{"formula": "the gas-phase oxidative addition RhCp + H2O → RhHCp(OH)", "xc": "CCSD(T)//ωB97X-D3(BJ)", "remark": "the same calculation in ωB97M-V missed its lab check on transition metals' reaction enthalpies", "enthalpy change from reactants to products at 298 K [kJ mol⁻¹]": -125.5}
{"formula": "gas-phase reaction TeCl(NCO) → TeCl + NCO", "xc": "a collision-limit estimate on ωB97M(2)//PBE0-D3(BJ)", "remark": "not checked against measurements; spin-orbit coupling is treated only roughly", "maximum possible log10 k∞ at 200 °C, k∞ in s⁻¹": -10.6, "maximum possible log10 k∞ at 300 °C, k∞ in s⁻¹": -5.8, "maximum possible log10 k∞ at 400 °C, k∞ in s⁻¹": -2.4}
{"formula": "interstitial H in a stack of orthorhombic Hf0.5Zr0.5O2 between TiN(111) electrodes with 5.6 more O per nm²", "case": "2.2 angstrom from the electrode's outer atomic plane at interface no. 2, 6.3×10¹³ per square centimetre", "xc": "HSE06", "remark": "one site in one model; run without spin; not checked against measurements", "ΔE_f at the gate-electrode Fermi level, H2 molecules as reference [eV]": 0.36}
{"formula": "interfacial Si vacancy (V_Si) at SiO2/Si(001), model 3", "case": "3.3 Å into Si from interface 2, 4-fold Si-coordinated site", "xc": "r2SCAN", "remark": "one site in one model; shallow levels aren't counted; a nearby site is lower; a lower state of another sort isn't counted; the defect moves or rebonds away from this site; includes a wider rearrangement of the stack", "q(E_F = E_VBM), Si [e]": 0.00, "q(E_F = E_C), Si [e]": -2}
{"formula": "the gas-phase reaction SnH3Me → SnH3 + Me", "xc": "a collision-limit estimate on PBE0-D3(BJ)", "remark": "not checked against measurements", "maximum possible log10 k∞ at 200 °C, k∞ in s⁻¹": -13.1, "maximum possible log10 k∞ at 300 °C, k∞ in s⁻¹": -7.7, "maximum possible log10 k∞ at 400 °C, k∞ in s⁻¹": -3.9}
{"formula": "Ti–N bond breaking by HF(aq) aided by H3O⁺(aq) at an oxidized titanium nitride surface (cluster model: TiF3-NH2)", "case": "reactants plus 3 explicit H2O, preformed etchant complex conc. 1 M, incoming group attaches to the metal first", "xc": "ωB97M-V/SMD//B3LYP-D4", "remark": "this method missed its lab check; includes the metal's uptake of water; the metal may hold too few waters", "ΔG(separated reactants → reactant complex) at 25 °C [kJ mol⁻¹]": -100.2, "ΔG at 25 °C from the separated reactants to the first transition state (Ti–F bond formation with hydrogen transfer) [kJ mol⁻¹]": -59.0, "G_rel of the intermediate after coordination of a new non-water ligand to the metal and before bond cleavage (25 °C, reference: separated reactants) [kJ mol⁻¹]": -127.2, "Gibbs free energy ΔG at 25 °C of the second transition state, in which the Ti–N bond breaks and H is transferred, referenced to infinitely separated reactants [kJ mol⁻¹]": -64.8, "ΔG of the product complex vs. separated reactants (25 °C) [kJ mol⁻¹]": -175.3}
{"formula": "gaseous VO(NH2)3⁺", "case": "doublet, cation of: triamidooxovanadium", "xc": "ωB97X-D3(BJ)", "widest N–V–O angle [°]": 111}
{"formula": "interstitial H in amorphous In-Ga-Zn-O with an In:Ga:Zn atomic ratio of 2:1:1", "case": "E_F = E_CBM, μ = ½E(H2)", "xc": "HSE06 (relaxed in HSE06)", "remark": "a learned potential made the glass; the activation energy is too high, to judge by measurements", "spread (σ) between samples of the lowest formation energy plus long-range migration barrier, charge +1 [eV]": 0.08}
{"formula": "amorphous In-Ga oxide (In:Ga = 2:1)", "case": "In atom (bonded to 6 O; 3.99 Å from the defect) at an O vacancy (charge 0; the missing O was bonded to 1 In and 2 Ga; nearest metals Ga at 2.0 Å, In at 2.1 Å, Ga at 2.3 Å, In at 2.4 Å and In at 3.2 Å)", "xc": "r2SCAN", "remark": "such values missed their lab check, which had only other elements; a learned potential made the glass", "C_Q (e²qQ/h) of ¹¹⁵In [MHz]": -130, "asymmetry parameter η of the electric field gradient tensor": 0.87}
{"formula": "gas-phase reaction VBr → V + Br", "xc": "a collision-limit estimate on ωB97M(2)//PBE0-D3(BJ)", "remark": "not checked against measurements; a ground state's spin is unsure", "maximum possible log10 k∞ at 200 °C, k∞ in s⁻¹": -24.8, "maximum possible log10 k∞ at 300 °C, k∞ in s⁻¹": -17.9, "maximum possible log10 k∞ at 400 °C, k∞ in s⁻¹": -13.1}
{"formula": "Si", "sg": "Fd-3m", "case": "ordered alloy with Sn on 1 of 8 Si sites, neutral Si7Sn cell of symmetry P-43m, in shear on (111) along [11-2], other stresses relaxed", "xc": "r2SCAN", "ΔV/V_0 at shear strain γ = 1.4% [%]": 0.0, "ΔV/V_0 at shear strain γ = 3.5% [%]": 0.0, "ΔV/V_0 at shear strain γ = 7% [%]": -0.1, "ΔV/V_0 at shear strain γ = 10.5% [%]": -0.3, "ΔV/V_0 at shear strain γ = 14% [%]": -0.6, "ΔV/V_0 at shear strain γ = 17.5% [%]": -1.0}
{"formula": "dissociation of TeOCl⁻ into TeO and Cl⁻ in the gas phase", "xc": "ωB97M-V//ωB97X-D3(BJ)", "remark": "not checked against measurements; a ground state's spin is unsure", "reaction energy for dissociation at 0 K [eV]": 1.20}
{"formula": "LiRuSn4", "sg": "#140", "case": "after r2SCAN structural relaxation", "xc": "HSE06 + Boltzmann transport with a constant relaxation time", "remark": "the same calculation in r2SCAN missed its lab check on Hall coefficients for a constant mean free path; so anisotropic that a polycrystal's value can lie far from the mean", "ordinary Hall coefficient for B ∥ a and ω_cτ ≪ 1 at 295 K (R_H < 0 for electrons) [×10⁻¹⁰ m³/C]": 4.94, "initial slope dρ_H/dB of the ordinary Hall resistivity at 295 K for B ∥ c (negative if electron-like) [×10⁻¹⁰ m³/C]": 14.4, "orientationally averaged weak-field ordinary Hall coefficient at 295 K [×10⁻¹⁰ m³/C]": 8.08}
{"formula": "Σ7 (321)[-111] symmetric tilt grain boundary in bcc Fe", "xc": "r2SCAN", "remark": "not checked against measurements; r2SCAN probably overstates its magnetism", "separation energy per unit area with respect to the crystal's relaxed free surfaces [J m⁻²]": 3.98}
{"formula": "CdI2-type NiTe2", "case": "after r2SCAN structural relaxation", "xc": "r²SCAN + spin-orbit coupling + Boltzmann transport with a constant relaxation time", "remark": "the same calculation in r2SCAN missed its lab check on Hall coefficients for a constant mean free path; without dispersion, so weakly bound layers or chains may lie too far apart; a component's sign depends on the scattering that is assumed", "ordinary Hall coefficient for B ∥ a and ω_cτ ≪ 1 at 295 K (R_H < 0 for electrons) [×10⁻¹⁰ m³/C]": -0.934, "initial slope dρ_H/dB of the ordinary Hall resistivity at 295 K for B ∥ c (negative if electron-like) [×10⁻¹⁰ m³/C]": -0.805, "orientationally averaged weak-field ordinary Hall coefficient at 295 K [×10⁻¹⁰ m³/C]": -0.891}
{"formula": "W–Bi pair (neutral atoms, isolated)", "case": "lowest state identified, spin-unrestricted SCF", "xc": "scalar-relativistic r²SCAN", "number of spin-up minus spin-down electrons with the atoms 1.8 Å apart": 3, "number of spin-up minus spin-down electrons with the atoms 2 Å apart": 3}
{"formula": "elementary step *Al(CH3CH(CH2)CH3)2Cl → *Al(CH3CH(CH2)CH3)Cl + *CH3CH(CH2)CH3 over the Al–Rh-terminated RhAl (110) facet", "xc": "rev-vdW-DF2", "remark": "this method puts whole depositions too far uphill; an adsorbate has partly split", "reaction energy with each species adsorbed separately [eV]": -0.01}
{"formula": "alpha-Al2O3", "case": "substitutional arsenic on the oxygen site (AsO), defects of charge -1 at 1×10²⁰ cm⁻³, no scattering by free electrons or holes, mean over crystal directions", "xc": "PBEsol (partly with r²SCAN force constants) + T-matrix and Boltzmann transport", "remark": "the same calculation in r2SCAN missed its lab check on dopants that give free carriers", "LTC at room temperature with the defect modelled solely by its mass difference ΔM [W m⁻¹ K⁻¹]": 30.5}
{"formula": "polar o-phase (Pca21) HfO2 (001) film with 6 layers of metal ions and vacuum on both sides", "case": "polar axis c, each 1 by 2 cell of 52 Å² takes up 2 OH⁻ on the positive face and as many H⁺ on the negative, and has 1 O vacancy plus mid-film doping with 2 Sm for Hf", "xc": "one-shot HSE06 on r²SCAN+rVV10 orbitals and geometries", "remark": "not checked against measurements; the doped film is only metastable; sensitive to the arrangement of H; the k-mesh can miss a band edge; 4f levels left out", "ionization energy (IE) of the surface toward which the polarization points [eV]": 7.38, "VBM depth below the vacuum level of the negative polar face [eV]": 7.76, "electron affinity (positive polarization face) [eV]": 1.99, "electron affinity (EA) on the face with negative polarisation charge [eV]": 2.38, "calculated band gap (counting any surface states) [eV]": 5.39}
{"formula": "zinc-blende GaAs", "sg": "F-43m", "case": "Cl on As's site, neutral, Cl relaxed off the site", "xc": "r²SCAN + T-matrix and Boltzmann transport", "remark": "this method missed its lab check; rough, as an atom is too loosely held to be harmonic", "number density of defects degrading the 300 K lattice thermal conductivity by 10% [cm⁻³]": 2.2e+18, "number density of defects degrading the 300 K lattice thermal conductivity by 50% [cm⁻³]": 3.3e+19}
{"formula": "clean TiN(100)", "case": "reaction Mo(C6H6)2 → C12H11Mo* + H* (by C-H scission, on the surface's metal atoms) at a full inhibitor layer of aniline (bound by aniline → C6H6N* + ½ H2; 4.5 per nm²), 1.78 nm² slab cell, gas phase at 10 Pa", "xc": "transition-state theory on rev-vdW-DF2//r²SCAN+rVV10", "remark": "not checked against measurements; a spectator ligand has slipped on or left its metal; a structure isn't fully relaxed; with estimated vibrations", "log10 of the reaction probability at 250 °C": -40.6}
{"formula": "clean InP(110)", "case": "O atom (bonded to P and 2 In of the surface) of reacted O3 (split into 3 × O (on In and P)), coverage 0.68 × 10¹⁴ cm⁻²", "xc": "r²SCAN ΔSCF on r²SCAN+rVV10 geometries", "remark": "not checked against measurements; other products may be lower", "chemical shift ΔE_b of the oxygen 1s binding energy relative to oxygen bonded to oxygen in O3 vapour [eV]": -6.02, "initial-state (IS) contribution to the O 1s core-electron binding energy (CEBE) shift from O bound to another O atom in gaseous O3 [eV]": -2.76, "final-state term of the O 1s CLS (ref. O bound to O in gas-phase O3) [eV]": -3.26}
{"formula": "Si3N4 on polar-face Al0.25Ga0.75N", "case": "mean line of the regular Ga atoms inside the Al0.25Ga0.75N in a stack", "xc": "r²SCAN ΔSCF on HSE06 geometries", "remark": "one small model of the interface", "E_B(Ga 2p, solid, from Al0.25Ga0.75N VBM) − E_B(Ga 2p, GaCl3 gas, from E_vac) [eV]": -10.68}
{"formula": "Co", "sg": "#194", "case": "under uniaxial compression along [0001], all other stress components relaxed", "xc": "PBEsol", "remark": "not checked against measurements", "ideal compressive strength σ_c (first local maximum in true stress) [GPa]": 57.8, "compressive engineering strain at peak stress [%]": 16, "σ_ideal/E": 0.139}